Compound; Case; Functional; Remark; ²⁷Al quadrupolar coupling constant [MHz]
wurtzite aluminium nitride; Ti_Al center, charge -1, spin 1, about C3v symmetry, nucleus: Al with 4 N at 1.85 to 1.92 Å, 2.93 Å from the atom with the most spin, mean of 3 alike; PBEsol on HSE06 geometries; the sign means little, as η is near 1; -1.38